Compound  Space group  Case  Method  Remark  Result
rhombohedral Al5 As4 Ga3 P4  R3m  neutral As vacancy (next to 1 Al and 3 Ga), 48 atoms per supercell  PBEsol  doubtful: the moment doesn't fit the electron count, so bands are partly filled on this k-mesh  total spin moment per cell 0.500 Bohr magnetons; largest on-site spin moment 0.052 Bohr magnetons
rhombohedral Am1 Sb1  R-3m  -  rVV10  -  density of electronic states g(E) within roughly 0.4 eV on either side of the Fermi level 2.146 states/eV per atom; largest on-site spin moment 6.226 Bohr magnetons
tetragonal Ge3 O2 Sc4 Y2  I4/mmm  neutral O vacancy, 33 atoms per supercell  r2SCAN  -  density of electronic states g(E) within roughly 0.4 eV on either side of the Fermi level 0.547 states/eV per atom
monoclinic Bi3 Sb1 Se1 Te5  Pm  -  B3LYP  -  median energy of optical excitations 2.776 eV
tetragonal Mo1 Ta1 W2  P4mm  (110) facet, 9.0 Å thick  PBEsol  -  workfunction 4.76 eV
monoclinic Eu1 I4 La1  C2/c  -  PBEsol  doubtful  density of electronic states g(E) within roughly 0.4 eV on either side of the Fermi level 0.640 states/eV per atom
rhombohedral As1 Sn1 Te3  R3m  ultrathin sheet, 3-layer  rVV10  -  calculated bandgap 0.00 eV
Mo8IrRuPt4Ni2  Imm2  -  optPBE-vdW  -  density of electronic states g(E) within roughly 0.4 eV on either side of the Fermi level 0.984 states/eV per atom; alloy formation enthalpy from the Amm2 parent compounds Mo4RuPt2Ni and Mo4IrPt2Ni 0.197 meV atom⁻¹
MgMnTeO6  P312  neutral Te interstitial, 27-atom cell  optB88-vdW  not the ground state  total spin moment per cell 6.999 Bohr magnetons; largest on-site spin moment 2.388 Bohr magnetons
monoclinic Co2 Sc5  C2/c  (001) facet, 9.5 Å thick  r2SCAN  -  density of electronic states g(E) within roughly 0.2 eV on either side of the Fermi level 0.962 states/eV per atom
trigonal Co8 Hf1 Mg3  P3m1  neutral Mg vacancy (next to 12 Co and 4 Mg), 36 atoms per supercell  r2SCAN  -  density of electronic states g(E) within roughly 0.4 eV on either side of the Fermi level 0.793 states/eV per atom; near-EF spin polarization -54.81 %; largest on-site spin moment 1.881 Bohr magnetons
tetragonal Ag5 In4 Pd1 Sc2  I4mm  -  PBEsol  -  density of electronic states g(E) within roughly 0.4 eV on either side of the Fermi level 0.354 states/eV per atom; alloy formation enthalpy from the P4/mmm parent compounds In2ScPd3 and In2ScAg3 -11.97 meV atom⁻¹